First-principles data

When the reaction NH2* + benzaldehyde → N=C7H6* + H2O on amorphous Si$_3$N$_4$ surface with 4.3 NH$_2$ nm⁻² and 4.3 NH nm⁻² (lateral cell area: 1.16 nm²) is calculated with r²SCAN+rVV10 (remark: its edge-sharing tetrahedra may be unusually reactive; one patch of a glass that a learned potential made; the slab has a lower form), the length of the new C-N bond in the product is 1.27 Å.